Calculated properties

YPt2B in P6222, (0001) surface / DFT-r2SCAN / surface energy: 1.83 J/m²
Hg2BeTe3(310) surface in Imm2 / DFT-r2SCAN / surface energy: 0.23 J/m²
MnWO4(010) surface in P2/c / DFT-r2SCAN / surface energy: 0.53 J/m²
CuPdS2 in P42/mmc, (104) surface / DFT-r2SCAN / surface energy: 0.67 J/m²
ScGeTe4(041) surface in Cmc21 / DFT-r2SCAN / surface energy: 0.10 J/m²
ZnMnS2(11-20) surface in P3m1 / r²SCAN+U / surface energy: 0.53 J/m²
LiSrB3S6 in Cc, (001) surface / r²SCAN+rVV10 / surface energy: 0.32 J/m²
Fe2Co3(105) surface in I4/mmm / DFT-r2SCAN / surface energy: 2.67 J/m²
CuHgTe2(116) surface in I-42d / r²SCAN+rVV10 / surface energy: 0.41 J/m²
Hg3Te2Br2(301) surface in I213 / r²SCAN+rVV10 / surface energy: 0.37 J/m²
HfMoP(10-11) surface in P-62m / r²SCAN+rVV10 / surface energy: 2.97 J/m²
Ta2MnFe3 in P63/mmc, (11-20) surface / DFT-r2SCAN / surface energy: 2.76 J/m²
HfTaNb14(010) surface in Cmmm / DFT-r2SCAN / surface energy: 2.19 J/m²
La12Ni6Te(110) surface in Im-3, different surface termination, without spin polarization / DFT-r2SCAN (remark: perhaps lowered by a distortion) / surface energy: 0.69 J/m²
C36 HfZn2 in P63/mmc, (0001) surface / DFT-r2SCAN / surface energy: 1.76 J/m²
OsGe2(110) surface in C2/m / DFT-r2SCAN / surface energy: 1.41 J/m²
Y3ZnIn2 in P4/mmm, (213) surface / DFT-PBEsol / surface energy: 1.20 J/m²
LuIrPtSi2(001) surface in P4/nmm / DFT-r2SCAN / surface energy: 1.91 J/m²
YPtCu in Pnma, (102) surface / DFT-r2SCAN / surface energy: 1.36 J/m²
Fe6Si2B(20-21) surface in P-62m / DFT-r2SCAN / surface energy: 2.26 J/m²
Zr5Al3N(21-31) surface in P63/mcm / DFT (LDA) / surface energy: 2.06 J/m²
NaYO2(001) surface in C2/c / DFT-r2SCAN / surface energy: 0.83 J/m²
Fe3Ir4(101) surface in I4/mmm / DFT-r2SCAN / surface energy: 2.61 J/m²
half-Heusler LiMgSb(111) surface / DFT-r2SCAN (remark: may be polar) / surface energy: 0.56 J/m²
Mo4N3 in P63/mmc, (10-11) surface / DFT-r2SCAN / surface energy: 2.48 J/m²
Sc3Al5O12 in Ia-3d, (100) surface / DFT-r2SCAN (remark: may be polar) / surface energy: 2.57 J/m²
Tl-1212 TlSr2YCu2O7(104) surface / DFT-r2SCAN (remark: may be polar) / surface energy: 1.05 J/m²
WC-type ZrTe(10-11) surface / DFT-r2SCAN / surface energy: 1.10 J/m²
cubic Na3PSe4(100) surface in I-43m / r²SCAN+rVV10 / surface energy: 0.39 J/m²
CdZnSe2(100) surface in P-4m2 / r²SCAN+rVV10 / surface energy: 0.51 J/m²
Al2GeTe(102) surface in I-42d / DFT-r2SCAN / surface energy: 0.72 J/m²
Ca2Mg(BO3)2(11-2) surface in C2/m / DFT-r2SCAN / surface energy: 0.67 J/m²